## amorphous indium gallium zinc oxide with an atomic ratio of In:Ga:Zn = 5:1:3, O atom (bonded to 2 In and 2 Zn; 2.85 Å from the defect) at an O vacancy holding two H (charge +2; as one H on metal and a hydroxyl; the missing O was bonded to 2 In and 2 Zn; nearest metals In at 1.9 Å, Zn at 2.1 Å, Zn at 2.2 Å, In at 2.6 Å and Zn at 3.7 Å)
HSE06 on r²SCAN geometries results
remark: such values missed their lab check; a learned potential made the glass
oxygen-17 quadrupolar coupling C_Q: 4.20 MHz

## amorphous Ga-Zn oxide (Ga:Zn = 5:1), O atom (bonded to 3 Ga; 2.96 Å from the defect) at an O vacancy (charge +2; the missing O was bonded to 3 Ga; nearest metals Ga at 1.9 Å, Ga at 2.6 Å, Ga at 2.8 Å, Ga at 3.0 Å and Ga at 3.0 Å)
r2SCAN results
remark: such values missed their lab check; a learned potential made the glass; includes a lasting rearrangement of the glass
oxygen-17 quadrupolar coupling C_Q: 4.37 MHz
asymmetry parameter of the nuclear quadrupole interaction: 0.58

## a-In-Ga-O (cation ratio In:Ga = 2:1), O atom (bonded to 3 In; 3.85 Å from the defect) at an O vacancy (charge +2; the missing O was bonded to 3 In; nearest metals In at 1.8 Å, In at 2.1 Å, In at 2.5 Å, In at 3.3 Å and Ga at 3.3 Å)
LAK on r²SCAN geometries results
remark: such values missed their lab check; a learned potential made the glass; includes a lasting rearrangement of the glass
oxygen-17 quadrupolar coupling C_Q: 5.29 MHz

## a-In-Zn-O (cation ratio In:Zn = 1:1), O atom (bonded to 3 In and 1 Zn; 2.55 Å from the defect) at an O vacancy (charge 0; the missing O was bonded to 1 In and 2 Zn; nearest metals Zn at 1.7 Å, In at 1.8 Å, Zn at 2.3 Å, Zn at 3.4 Å and Zn at 3.5 Å)
HSE06 on r²SCAN geometries results
remark: such values missed their lab check; a learned potential made the glass; the structure isn't a minimum in HSE06
oxygen-17 quadrupolar coupling C_Q: -3.66 MHz

## amorphous indium gallium zinc oxide with an atomic ratio of In:Ga:Zn = 1:3:6, O atom (neighbours Zn at 2.04 Å (which has 5 O), Zn at 2.07 Å (4 O), In at 2.08 Å (5 O), Zn at 2.15 Å (4 O); 2.41 Å from the defect) at an O vacancy (charge +2; the missing O was bonded to 1 In and 3 Zn; nearest metals Zn at 2.2 Å, Zn at 2.2 Å, Zn at 2.3 Å, In at 2.4 Å and Zn at 3.0 Å)
r2SCAN results
remark: such values missed their lab check; a learned potential made the glass; includes a lasting rearrangement of the glass
oxygen-17 quadrupolar coupling C_Q: -2.33 MHz
asymmetry parameter of the nuclear quadrupole interaction: 0.47

## amorphous indium gallium zinc oxide with an atomic ratio of In:Ga:Zn = 1:3:2, O atom (bonded to 2 Ga and 2 Zn; to 2 Ga and 1 Zn without the defect; 3.77 Å from the defect) at interstitial H (charge -1; as a hydroxyl; nearest metals Zn at 2.3 Å, Zn at 2.4 Å, Ga at 2.6 Å, In at 2.6 Å and In at 3.0 Å)
HSE06 on r²SCAN geometries results
remark: such values missed their lab check; a learned potential made the glass; metals trap two of the electrons, and in HSE06 such forms are almost never as stable as charge +1
oxygen-17 quadrupolar coupling C_Q: -3.47 MHz

## amorphous In-Ga oxide (In:Ga = 1:1), O atom (neighbours Ga at 1.90 Å (which has 4 O), Ga at 1.97 Å (3 O), In at 2.13 Å (5 O), In at 2.24 Å (4 O); 3.14 Å from the defect) at an O vacancy holding one H (charge -1; as H on metal; the missing O was bonded to 1 In and 2 Ga; nearest metals Ga at 2.0 Å, Ga at 2.2 Å, In at 2.3 Å, In at 2.8 Å and In at 3.5 Å)
HSE06 on r²SCAN geometries results
remark: such values missed their lab check; a learned potential made the glass; metals trap two of the electrons, and in HSE06 such forms are almost never as stable as charge +1; includes a lasting rearrangement of the glass
oxygen-17 quadrupolar coupling C_Q: 2.32 MHz
asymmetry parameter of the nuclear quadrupole interaction: 0.42

## a-In-Zn-O (cation ratio In:Zn = 2:1), O atom (bonded to 3 In and 1 Zn; 3.93 Å from the defect) at interstitial H (charge -1; as H on metal; nearest metals In at 1.8 Å, In at 2.1 Å, In at 2.4 Å, Zn at 3.0 Å and Zn at 3.1 Å)
r2SCAN results
remark: such values missed their lab check; a learned potential made the glass; usually not the lowest form at this charge
oxygen-17 quadrupolar coupling C_Q: -2.55 MHz
asymmetry parameter of the nuclear quadrupole interaction: 0.46

## a-In-Ga-O (cation ratio In:Ga = 1:5), O atom (bonded to 1 In and 2 Ga; to 1 In and 3 Ga without the defect; 3.66 Å from the defect) at interstitial H (charge -1; as H on metal; nearest metals Ga at 1.5 Å, Ga at 2.6 Å, Ga at 2.7 Å, In at 2.8 Å and Ga at 3.1 Å)
HSE06 on r²SCAN geometries results
remark: such values missed their lab check; a learned potential made the glass; usually not the lowest form at this charge; includes a lasting rearrangement of the glass
oxygen-17 quadrupolar coupling C_Q: 3.45 MHz

## amorphous indium gallium zinc oxide with an atomic ratio of In:Ga:Zn = 3:2:1, O atom (bonded to 3 In at 2.07 to 2.15 Å), defect-free, quenched sample 3
LAK on r²SCAN geometries results
remark: such values missed their lab check; a learned potential made the glass
oxygen-17 quadrupolar coupling C_Q: 3.79 MHz

## amorphous-phase InGaZnO₄, O atom (neighbours Ga at 1.85 Å (which has 3 O), Zn at 1.87 Å (4 O), In at 2.05 Å (5 O); 3.52 Å from the defect) at an O vacancy holding one H (charge -1; as H on metal; the missing O was bonded to 1 In, 2 Ga and 1 Zn; nearest metals Zn at 1.9 Å, Ga at 1.9 Å, In at 2.5 Å, Ga at 2.9 Å and Ga at 3.1 Å)
r2SCAN results
remark: such values missed their lab check; a learned potential made the glass; it may ionize in a larger cell; metals trap two of the electrons, and in HSE06 such forms are almost never as stable as charge +1; includes a lasting rearrangement of the glass; the sign means little, as η is near 1
oxygen-17 quadrupolar coupling C_Q: 4.54 MHz
asymmetry parameter of the nuclear quadrupole interaction: 0.89

## amorphous indium gallium zinc oxide with an atomic ratio of In:Ga:Zn = 1:2:1, O atom (bonded to 1 Ga and 2 Zn; 2.68 Å from the defect) at an O vacancy (charge 0; the missing O was bonded to 1 In and 2 Ga; nearest metals Ga at 1.6 Å, Ga at 1.6 Å, In at 2.9 Å, Ga at 3.1 Å and Zn at 3.1 Å)
r2SCAN results
remark: such values missed their lab check; a learned potential made the glass
oxygen-17 quadrupolar coupling C_Q: 5.56 MHz
asymmetry parameter of the nuclear quadrupole interaction: 0.23